Calculations on an oxygen–oxygen defect pair (O<sub>i</sub>–O<sub>i</sub>) in Hf1 O4 Zr1 (Pc, monoclinic) (polar orthorhombic phase, Hf and Zr in alternate (001) planes, charge -1, spin 1/2, about C1 symmetry, nucleus: O with 1 O at 1.43 Å, 2 Zr at 2.09 to 2.14 Å and 1 Hf at 2.69 Å, part of the defect, 3.09 Å from the atom with the most spin) with HSE06 (remark: this charge is never the stable one) yield an isotropic part of the ¹⁷O hyperfine tensor of 0.12 MHz, an anisotropic ¹⁷O hyperfine coupling constant b (A∥ = a + 2b) of -0.34 MHz, an eQV_zz/h at the ¹⁷O nucleus of -17.6 MHz, an EFG asymmetry parameter η of 0.26 and a site spin magnetisation (Voronoi-cell integration) of 0.000 electrons.

With PBEsol on HSE06 geometries, we obtain for a hafnium-site vacancy (V<sub>Hf</sub>) in Hf1 O2 (Pca2<sub>1</sub>, orthorhombic) (charge -1, spin 1/2, about C1 symmetry, nucleus: O with 1 O at 1.32 Å and 2 Hf at 2.26 to 2.39 Å, 1.32 Å from the atom with the most spin) (remark: the state is in doubt; the electron may be partly the host's own) an isotropic part of the ¹⁷O hyperfine tensor of -23.2 MHz, an anisotropic ¹⁷O hyperfine coupling constant b (A∥ = a + 2b) of -55.9 MHz, an eQV_zz/h at the ¹⁷O nucleus of -13.4 MHz and a site spin magnetisation (Voronoi-cell integration) of 0.328 electrons.

Calculations on an arsenic–fluorine defect pair (As<sub>Si</sub>–F<sub>i</sub>) in alpha-quartz SiO<sub>2</sub> (P3<sub>2</sub>21, trigonal) (charge +1, spin 1/2, about C1 symmetry, nucleus: O with 2 Si at 1.65 Å, 1.93 Å from the atom with the most spin) with HSE06 yield an isotropic part of the ¹⁷O hyperfine tensor of -118 MHz, an anisotropic ¹⁷O hyperfine coupling constant b (A∥ = a + 2b) of -69.0 MHz, an eQV_zz/h at the ¹⁷O nucleus of 7.40 MHz, an EFG asymmetry parameter η of 0.18, a site spin magnetisation (Voronoi-cell integration) of 0.404 electrons and a PAW-sphere s spin population of the atom of 0.017 electrons.

With DD-PBE0 on HSE06 geometries, we obtain for interstitial aluminum (Al<sub>i</sub>) in α-Al<sub>2</sub>O<sub>3</sub> (R-3c, rhombohedral) (charge +2, spin 1/2, about C3 symmetry, nucleus: O with 4 Al at 1.77 to 2.11 Å, 1.77 Å from the atom with the most spin, mean of 3 alike) (remark: this charge is never the stable one) an isotropic part of the ¹⁷O hyperfine tensor of -15.5 MHz, an anisotropic ¹⁷O hyperfine coupling constant b (A∥ = a + 2b) of -2.39 MHz, an eQV_zz/h at the ¹⁷O nucleus of 2.81 MHz and a site spin magnetisation (Voronoi-cell integration) of 0.012 electrons.

With HSE06, we obtain for Ni on In's site in bixbyite In2O3 (Ia-3) (charge 0, spin 1/2, on the In site with 6 O at a mean 2.18 Å, about Ci symmetry, nucleus: O with 3 In at 2.11 to 2.17 Å and 1 Ni at 2.18 Å, 2.18 Å from the atom with the most spin, mean of 2 alike) an isotropic part of the ¹⁷O hyperfine tensor of -48.4 MHz, an anisotropic ¹⁷O hyperfine coupling constant b (A∥ = a + 2b) of -12.5 MHz, an eQV_zz/h at the ¹⁷O nucleus of 1.28 MHz, an EFG asymmetry parameter η of 0.67, a site spin magnetisation (Voronoi-cell integration) of 0.073 electrons and a PAW-sphere s spin population of the atom of 0.006 electrons.

Calculations on a magnesium–vacancy defect pair (Mg<sub>Zn</sub>–V<sub>Zn</sub>) in Ga1 In1 O4 Zn1 (P2/m, monoclinic) (Ga and Zn ordered in rows, charge -1, spin 1/2, about C1 symmetry, nucleus: O with 3 In at 2.09 to 2.10 Å, 3.08 Å from the atom with the most spin) with r2SCAN on HSE06 geometries (remark: this charge is never the stable one; in a test radical the isotropic part was over 25% off the all-electron value) yield an isotropic part of the ¹⁷O hyperfine tensor of -15.8 MHz and an anisotropic ¹⁷O hyperfine coupling constant b (A∥ = a + 2b) of -12.1 MHz.

Calculations on interstitial zirconium (Zr<sub>i</sub>) in baddeleyite (ZrO<sub>2</sub>) (charge +3, spin 1/2, about C1 symmetry, nucleus: O with 4 Zr at 2.03 to 2.25 Å, 2.03 Å from the atom with the most spin) with r2SCAN on HSE06 geometries (remark: in a test radical the isotropic part was over 25% off the all-electron value) yield an isotropic part of the ¹⁷O hyperfine tensor of -3.45 MHz and an anisotropic ¹⁷O hyperfine coupling constant b (A∥ = a + 2b) of -3.82 MHz.